| crystal | space group | case | method | remark | result |
|---|---|---|---|---|---|
| a-Al<sub>2</sub>O<sub>3</sub> on a-In<sub>3</sub>GaZn<sub>2</sub>O<sub>8</sub> | - | Al atom (bonded to 5 O at 1.80 to 2.01 Å; 3.2 Å from the defect's centre; 1.8 Å into the amorphous Al2O3 from the interface) at an O vacancy (charge +2; 2.1 Å into the amorphous Al2O3 from the interface) in a stack | PBEsol ΔSCF on HSE06 geometries | atoms' shifts narrowly missed their lab check; one small model of the interface; includes a wider rearrangement of the stack; atoms move off their sites; the frozen core made Al's shifts 12% off in test molecules | XPS binding-energy shift of Al 2p from the same atom's defect-free value 0.98 eV; contribution of initial-state effects to the aluminum 2p XPS shift compared with the same atom without the defect 1.09 eV; core-hole screening contribution to the Al 2p shift with respect to the same atom in the absence of the defect -0.11 eV |
| GaN | P63mc | ordered alloy with Sc on 1 of 4 Ga sites, wurtzite structure, neutral Ga3ScN4 cell of symmetry P3m1, Sc fills whole (0001) planes, in shear on (10-10) along [-12-10], other stresses relaxed | DFT (r2SCAN) | a metastable form, as the cell has a lower one with no load | normal strain ε<sub>n</sub> across the shear plane at γ = 21% 3.0 %; normal strain ε<sub>n</sub> across the shear plane at γ = 23.1% 3.5 %; normal strain ε<sub>n</sub> across the shear plane at γ = 24.5% 3.7 %; normal strain ε<sub>n</sub> across the shear plane at γ = 26.2% 4.0 %; normal strain ε<sub>n</sub> across the shear plane at γ = 28% 4.3 % |
| reaction Al(N(CH3)2)Cl* → AlCl* + N(CH3)2* on Al/Cu-terminated η2-CuAl(001) (axes b < c < a) | - | - | optB88-vdW//rev-vdW-DF2 | the same calculation in rev-vdW-DF2 missed its lab check | activation energy from the adsorbed reactant 1.22 eV |
| reaction Rh(acac)(cod)* + O* → Rh(cyclo[CH2CH2CHCHCH2CHCHCH])(acac)* + OH* on Rh(211) | - | acac: acetylacetonate, cod: 1,5-cyclooctadiene | harmonic transition-state theory on optB88-vdW//rev-vdW-DF2 | the same calculation in rev-vdW-DF2 missed its lab check on barriers; the barrier may be far too high, as the path may not begin at the reactant's lowest pose | base-10 logarithm of the per-site forward rate constant in s⁻¹ at 200 °C and unit coverages -2.0; base-10 logarithm of the per-site forward rate constant in s⁻¹ at 300 °C and unit coverages 0.7; base-10 logarithm of the per-site forward rate constant in s⁻¹ at 400 °C and unit coverages 2.6 |